DFT results

r2SCAN+rVV10 gives the band of the bend of SiH bonded to three Si (4 modes per cell) at the reacting site after the step Ga(CH3)3(g) → Ga(CH3)2* + CH3* (at two bonded surface atoms (bare Si and bare Si)) on H-terminated Si(110) (apart from the reaction site) (cell area 1.3 nm²) (remark: not checked against measurements; the product may have lower forms) an infrared intensity per cell for polarization perpendicular to the surface of 3.3 km/mol.
r2SCAN+rVV10 predicts that the band of the symmetric C-H stretch of CH3 bonded to O (one mode per cell) at the reacting site after the step O-H* + SiMe3(OMe) → O-SiMe2(OMe)* + CH4 on α-cristobalite SiO2(101) surface with 4.9 single silanol groups per nm² (cell area 1.6 nm²) (remark: not checked against measurements; the product may have lower forms) has an infrared intensity per cell for polarization perpendicular to the surface of 19 km/mol.
DFT (PBEsol) predicts that the band of the N-H stretch of hydrogen-bonded NH bonded to Mo and Si (one mode per cell) at the reacting site after the step N-H* + Mo(NtBu)2(NMe2)2 → N-Mo(NtBu)2(NMe2)* + HNMe2 on β-Si3N4(0001) with 6.0 NH2 and 6.0 NH per nm² (1.5 nm² cell) (remark: not checked against measurements; the product may have lower forms; rough, from few k-points) has an I_IR per cell (in-plane, x + y) of 690 km/mol.
rev-vdW-DF2 gives the band of the Ru-F stretch of F bonded to Ru and W (mixed with the skeletal bend at W bonded to five F and O; 2 modes per cell) at the reacting site after the step WF6 → WF5* + F* on Ru(0001), with a quarter layer of O in hcp hollows (2×2) (cell area 1.0 nm²) (remark: not checked against measurements; the product may have lower forms) an infrared intensity per cell for polarization perpendicular to the surface of 1.3 km/mol.
r2SCAN+rVV10 gives the band of the Si-O stretch of O bonded to Ga and Si (one mode per cell) at the reacting site before the step O-H* + O-SiH2(NEt2)* → (O)2SiH2* + HNEt2 (earlier: SiH2(NEt2)2 binds at O-H and loses NEt2 as HNEt2) on amorphous InGaZnO4 with 6.9 OH per nm² (1.2 nm² cell) (remark: not checked against measurements; one small patch, and a learned potential made the glass) an infrared intensity per cell for polarization perpendicular to the surface of 16 km/mol.
rev-vdW-DF2 predicts that the band of the symmetric Mo-C stretch of CH3 bonded to three Mo (mixed with the rock of CH3 bonded to three Mo; one mode per cell) at the reacting site after the step GaMe3 → GaMe2* + Me* on uncovered (110) face of molybdenum (cell area 1.1 nm²) (remark: not checked against measurements; the product may have lower forms) has an infrared intensity per cell for polarization perpendicular to the surface of 0.0 km/mol.
rev-vdW-DF2 gives the band of the antisymmetric C-H stretch of CH3 bonded to N (the higher in wavenumber of 2 such; 2 modes per cell) at the reacting site after the step SiMe3(NMe2) → SiMe3* + NMe2* on bare (010) facet of β-phase Ga2O3 (cell area 1.4 nm²) (remark: not checked against measurements; the product may have lower forms) an infrared intensity per cell for polarization perpendicular to the surface of 5.7 km/mol.
r2SCAN+rVV10 predicts that the band of the bend of GeH bonded to three Ge (2 modes per cell) at the reacting site before the step Ge-H* + Hf(NEtMe)4 → Ge-NEtMe* + HfH(NEtMe)3 on Ge(100)-(2×1), with one H on each dimer atom (1.3 nm² cell) (remark: not checked against measurements) has an infrared intensity per cell for polarization perpendicular to the surface of 0.3 km/mol.